Computed values

Q: What does r²SCAN+rVV10 give for PdRh2Te6 [C2/m]?
A: The particle elongation (Gibbs–Wulff construction) is 1.21, the Wulff shape flatness is 1.287, the dominant facet family's share of the equilibrium crystal shape (ECS) area is 29 %, the area-weighted mean surface energy from the Wulff construction is 0.68 J/m^2, the ΔEf (5 nm particle) is -0.270 eV/atom and the equilibrium morphology sphericity is 0.91.

Task: estimate the r²SCAN result for Nb2Ge [Pnma].
Answer: particle elongation (Gibbs–Wulff construction) 1.01, Wulff shape flatness 1.044, dominant facet family's share of the equilibrium crystal shape (ECS) area 28 %, area-weighted mean surface energy from the Wulff construction 2.16 J/m^2, ΔEf (5 nm particle) -0.220 eV/atom and equilibrium morphology sphericity 0.95